DFT results

beta-Si3N4 in P63/m, Hf on Si's site, neutral by PBEsol (partly with r2SCAN force constants) + T-matrix (remark: not checked against measurements; this method makes the pure crystal's conductivity far too high) => resonance frequency for phonon scattering 2.5 THz
unsupported (001) nanosheet comprising 6 cationic layers of t-HfO2 (P42/nmc), indices based on a 3.6 × 3.6 × 5.2 Å unit cell, F substituted for 2 O per 25 Å² on each face, 2 F per O removed by r2SCAN+rVV10 (remark: not checked against measurements; it may have no barrier to the lower form; only metastable) => interlayer separation Δz between cation planes 1 and 2 (plane 1 at the surface, two-face average) 2.763 angstrom, interlayer separation Δz between cation planes 2 and 3 (plane 1 at the surface, two-face average) 2.529 angstrom, interlayer separation Δz between cation planes 3 and 4 (plane 1 at the surface, two-face average) 2.535 angstrom
Si in place of Al at the 180° domain wall on (10-10) in wurtzite AlN, the zigzag inversion boundary IDB*, at +2% biaxial strain across the polar axis, charge +1, one defect per 93 Å² of wall, wall moving held flat by r2SCAN on r2SCAN+rVV10 geometries (remark: not checked against measurements; uncorrected for its images' field, which can attract the wall) => domain-wall step barrier through the defect, easier direction 3.043 eV, barrier to the wall stepping through the defect in the less favourable direction 3.184 eV, overall migration barrier of the domain wall past the defect in the easier direction 3.106 eV, overall energy barrier for the domain wall to pass the defect, harder direction 3.184 eV
HfF4(100) with one added HfF4 unit, reaction Hf* + 4 F* + HBr(g) → HfF3Br(g) + HF(g) at the added Hf atom (originally bonded to 6 F), 1.52 nm² cell by ωB97M-V//r2SCAN+rVV10 (remark: r2SCAN+rVV10 missed its lab check on which materials etch) => net reaction energy per atom removed 2.34 eV
monoclinic gallium oxide, C_O, O site with Ga coordination number 4 and average bond distance 2.01 Å, supercell moment 1 μB for charge -1, 0 μB for charge -2, metastable atomic arrangement for charge -1 by HSE06 + one-dimensional multiphonon theory (remark: the host also self-traps holes; from an extrapolated curve; other routes probably dominate; such values missed their lab check badly, and real capture can be far faster) => direct multiphonon hole capture cross-section at 300 K, charge state -2 1.1e-24 cm², direct multiphonon hole capture cross-section at 450 K, charge state -2 2e-23 cm², direct multiphonon hole capture coefficient at 300 K for the defect in charge state -2 6.4e-18 cm³/s
gaseous Ti(NEtMe)⁺, triplet, rearranged, cation of: (ethylmethylamido)titanium by B2GP-PLYP-D3(BJ)//ωB97X-D3(BJ) (remark: the singlet is spin-contaminated, so the true gap is probably about twice this) => singlet–triplet splitting ΔEST (singlet minus triplet, no ZPE) 0.42 eV
HCOOH adsorbed on a bare TiSi2 (C54) (001) slab, not dissociated, surface concentration 0.64E14 cm-2 by r2SCAN+rVV10 (remark: the thin slab distorts; the surface is metastable, as it has a lower form) => closest bonding distance of adsorbate O to surface Ti 2.17 angstrom, closest bonding distance of adsorbate C to surface Si 1.96 angstrom, closest bonding distance of adsorbate O to surface Si 1.84 angstrom, largest Δd(C-O) on adsorption 0.216 angstrom, largest Δd(C-H) on adsorption -0.003 angstrom, largest Δd(O-H) on adsorption -0.002 angstrom
Al7BN8 in Cm, Ta on B's site, an ordered alloy by G0W0@r2SCAN + r2SCAN relaxation energies (remark: spin-orbit coupling matters here, and is left out; less sure for a partly filled d or f shell; the host's gap may be too narrow; not converged with the cell's size; not checked against measurements) => transition level ε(+2/+1) measured from the VBM 3.35 eV
amorphous In-Ga-Zn oxide (In:Ga:Zn = 3:1:2), O atom (bonded to 4 In at 2.06 to 2.36 Å), defect-free, quenched sample 6 by DFT (r2SCAN) (remark: such values missed their lab check; a learned potential made the glass) => ¹⁷O QCC (C_Q) 2.06 MHz, EFG asymmetry parameter η 0.72
elementary step CH3C(CH)CHC(CH2)CH2* + O* → CH3C(C)CHC(CH2)CH2* + OH* on Ru(10-15) by rev-vdW-DF2 (remark: this method missed its lab check) => Ea relative to separately adsorbed reactants 1.06 eV
NH3 on Ni/Si-terminated NiSi(111) by detailed balance with unit sticking on optB88-vdW//rev-vdW-DF2 (remark: the same calculation in rev-vdW-DF2 missed its lab check on binding energies) => common logarithm of the desorption rate coefficient k_des in s⁻¹ at 200 °C 4.6, common logarithm of the desorption rate coefficient k_des in s⁻¹ at 300 °C 6.5, common logarithm of the desorption rate coefficient k_des in s⁻¹ at 400 °C 7.7
second transition state in the aqueous cleavage of the Si-N bond of Si(NHSiH3)2(OH)-NHSiH3 (a cluster model of silicon nitride) by HF2⁻ with NH4⁺, 3 further explicit waters, etchant at 1 mol/L, its parts already together, associative path; at this point: Si-N breaks by ωB97M-V/SMD//B3LYP-D4 => WBI of the Si–N bond to the leaving group 0.13, IAO net charge q(Si) of the central atom 1.84 e, leaving N atom charge (IAO) -1.00 e
the reaction CCHCHCHCCH2CH2CHO* → CCHCHCHCCH2CH2CO* + H* on Rh(111) by rev-vdW-DF2 (remark: not checked against measurements) => energy of reaction with all species adsorbed separately -0.66 eV
one Au atom on a free-standing pristine SnS2 monolayer with the octahedral 1T structure, adatom at its adsorption site, supercell with 48 sheet atoms by HSE06+rVV10 on r2SCAN+rVV10 geometries (remark: the spin state depends on the k-mesh) => top filled electronic level, measured from the vacuum level on the side where the atom sits -5.55 eV, ε_LUMO relative to E_vac on the atom's side -5.08 eV
non-crystalline In–Ga–Zn oxide with [In]:[Ga]:[Zn] = 2:1:3, Zn atom (bonded to 4 O; 3.81 Å from the defect) at an O vacancy holding one H (charge +1; as H on metal; the missing O was bonded to 1 In, 2 Ga and 1 Zn; nearest metals Ga at 1.8 Å, Zn at 2.0 Å, Ga at 2.3 Å, In at 2.6 Å and In at 3.3 Å) by DFT (r2SCAN) (remark: such values missed their lab check; a learned potential made the glass) => zinc-67 quadrupolar coupling C_Q 17.2 MHz, EFG asymmetry parameter η 0.59
amorphous InGaZnO4 (cooled at 3 K/ps), O atom (bonded to 1 In and 3 Zn at 2.00 to 2.18 Å), defect-free, quenched sample 5 by r2SCAN with semicore states (remark: such values missed their lab check; a learned potential made the glass) => ¹⁷O QCC (C_Q) 2.56 MHz